Computed values

Q: What does r²SCAN give for Zn8Ga6Al (space group R-3)?
A: The 450 nm reflectance is 86 %, the 550 nm reflectance is 86 %, the 633 nm reflectance is 85 % and the 650 nm reflectance is 84 %.

Task: estimate the r²SCAN result for RhGa2Al (space group Cmcm).
Answer: incompressibility 119 GPa

Task: estimate the r2SCAN+rVV10 result for the 193Ir Mössbauer spectrum of IrTe5 (space group C2/m).
Answer: isomer shift (IS) at the Ir site relative to Ir metal -0.84 mm/s

Q: What does r²SCAN give for CaNiGe (space group P21/c)?
A: The formation energy per atom is -0.59 eV per atom.

Task: estimate the r2SCAN+U shifted to the HSE06 gap result for Ra$_2$CuMn(P$_2$O$_7$)$_2$ (space group P1).
Answer: long-wavelength index of refraction 1.67, high-frequency dielectric constant ε$_∞$ 2.80, refractive index at 589 nm 1.70, long-wavelength Δn 0.064, double refraction for 589 nm light 0.082 and E$_{onset}$ (direct absorption, α = 1/μm) 2.62 eV

Q: What does r²SCAN give for SrGa2Sn4 (space group Cmmm)?
A: The unscreened intraband plasma energy is 5.21 eV, the smallest eigenvalue of the unscreened plasma frequency tensor is 2.46 eV, the lowest bulk plasmon energy is 12.69 eV, the localized surface plasmon resonance quality factor −ε$_1$/ε$_2$ at 633 nm is 0.42, the solar absorptance α$_s$ (opaque) is 31 % and the visible transmittance T$_{vis}$ at a film thickness of 10 nm is 15 %.

Q: What does r2SCAN+rVV10 give for the Sr-Pt-Sn-Bi compound Sr$_2$Pt$_4$SnBi$_3$ (space group P-4m2)?
A: The Bader partial charge averaged over Sr sites is 1.45 e, the Bader partial charge averaged over Pt sites is -1.09 e, the Bader partial charge averaged over Sn sites is 0.45 e and the Bader partial charge averaged over Bi sites is 0.34 e.

Q: What does r²SCAN give for CuWO$_4$ (copper tungsten oxide) (space group P-1)?
A: The convex hull distance ΔE$_{hull}$ is 45 meV per atom, the energy of cohesion is 5.62 eV per atom, the density ρ is 6.07 g/cc and the spin-orbit-corrected formation energy per atom is -1.745 eV per atom.
Experimentally, CuWO4 (distorted wolframite, P-1) has a density of 7.79 g/cm³ (single crystal, X-ray density, X-ray diffraction).

Task: estimate the r²SCAN result for the Nb-Fe-Al compound NbFe$_5$Al$_4$ (space group P4/mmm).
Answer: Nb 4d projected DOS at the Fermi level (states/eV per Nb atom) 0.35, Fe 3d projected DOS at the Fermi level (states/eV per Fe atom) 0.47 and Al 3p projected DOS at the Fermi level (states/eV per Al atom) 0.12

Task: estimate the r²SCAN result for the Rh-Pd compound Rh$_3$Pd (space group P4/mmm).
Answer: small-sphere absorption in water over the 400–700 nm range 7.0 μm²/μm³ and small-sphere absorption in water over the 700–1350 nm range 1.4 μm²/μm³

Task: estimate the r2SCAN+U result for CaNiO3 (space group P63mc) (remark: elastically unstable).
Answer: density ρ 4.34 g/cc

Task: estimate the r2SCAN+rVV10 result for At6LiRb2Y (space group Fm-3m, #225).
Answer: nearest-neighbour bond length d(Li–At) 2.99 Å, nearest-neighbour bond length d(Y–At) 3.08 Å and nearest-neighbour bond length d(Rb–At) 4.29 Å

Q: What does r2SCAN+U give for Rb$_2$Mn(SO$_4$)F$_3$ (space group P2$_1$/c)?
A: The number of electrons in occupied 4p states per Rb atom is 6.0, the DOS-weighted average of E − E$_{VBM}$ over occupied Rb 4p states is -8.78 eV, the number of electrons in occupied 3d states per Mn atom is 4.8, the DOS-weighted average of E − E$_{VBM}$ over occupied Mn 3d states is -3.66 eV, the number of electrons in occupied 3p states per S atom is 1.2 and the DOS-weighted average of E − E$_{VBM}$ over occupied S 3p states is -6.47 eV.

Q: What does HSE06 give for CrSbTe4 (space group C2/m)?
A: The computed band gap is 0.00 eV.

Task: estimate the HSE06 result for InICl$_2$ (space group P-1).
Answer: computed band gap 3.56 eV

Q: What does r²SCAN give for the Ti-Ru-In compound Ti$_5$Ru$_4$In (space group P4/mmm)?
A: The mean ε2 over 800–2500 nm (interband only, no Drude term) is 40.

Task: estimate the r²SCAN result for SrYGa (space group Cmcm).
Answer: electric field gradient (EFG) V$_{zz}$ at strontium nuclei 4.26 ×10²¹ V/m², quadrupole asymmetry parameter for strontium 0.58, Sr quadrupolar coupling magnitude 31.4 MHz, highest Sr NQR frequency 5.09 MHz, electric field gradient (EFG) V$_{zz}$ at yttrium nuclei 5.38 ×10²¹ V/m² and quadrupole asymmetry parameter for yttrium 0.37

Q: What does r²SCAN give for SrPt2GeSi (space group P4/nmm)?
A: The nearest-neighbour bond length d(Pt–Si) is 2.45 Å, the nearest-neighbour bond length d(Pt–Ge) is 2.54 Å and the nearest-neighbour bond length d(Sr–Si) is 3.29 Å.

Q: What does r²SCAN give for the Sr-Ni-Ga compound Sr$_2$NiGa$_7$ (space group P-4m2)?
A: The volume per atom is 19.9 Å³/atom.

Task: estimate the r²SCAN result for Co6IrPt (space group P-6m2).
Answer: number of electrons in occupied 3d states per Co atom 7.7, normalized first moment of the occupied Co 3d projected density of states about E$_F$ -2.70 eV, number of electrons in occupied 5d states per Ir atom 8.1, normalized first moment of the occupied Ir 5d projected density of states about E$_F$ -3.20 eV, number of electrons in occupied 5d states per Pt atom 9.0 and normalized first moment of the occupied Pt 5d projected density of states about E$_F$ -4.10 eV

Q: What does r²SCAN give for Mg$_2$Sc$_3$TiS$_8$ (magnesium scandium titanium sulfide) (space group R-3m)?
A: The effective valence band density of states (300 K) is 4.3e+20 cm⁻³, the ΔE to next VB (same spin) is 1.56 eV and the energy offset to the valence-band maximum of the other spin channel is 1.39 eV.

Q: What does r²SCAN give for SrSc4Zn5 (space group P4/mmm)?
A: The Sr 4d projected DOS at the Fermi level (states/eV per Sr atom) is 0.58, the Sc 3d projected DOS at the Fermi level (states/eV per Sc atom) is 1.16 and the Zn 3d projected DOS at the Fermi level (states/eV per Zn atom) is 0.016.

Task: estimate the r²SCAN result for kyanite-type Al$_2$GeO$_5$ (space group P-1).
Answer: elastic tensor component C$_{11}$ 357 GPa, elastic tensor component C$_{12}$ 63.0 GPa, elastic tensor component C$_{13}$ 113 GPa, elastic tensor component C$_{22}$ 343 GPa, elastic tensor component C$_{23}$ 105 GPa and elastic tensor component C$_{33}$ 329 GPa

Q: What does r2SCAN+rVV10 give for AlO(OH) (space group Cmc2$_1$)?
A: The conduction-band effective mass along a is 0.44 mₑ, the electron effective mass along b is 0.45 mₑ and the electron effective mass along c is 0.49 mₑ.